Computed values

| formula | symmetry | method | density ρ [g/cm^3] | energy relative to competing phases [meV per atom] | cohesive energy [eV/atom] |
|---|---|---|---|---|---|
| ZnMg2BN3 | P63/mmc, #194 | r²SCAN | 3.28 | 6 | 4.50 |
| WLaBO6 | P21, #4 | r²SCAN | 6.18 | 1 | 6.79 |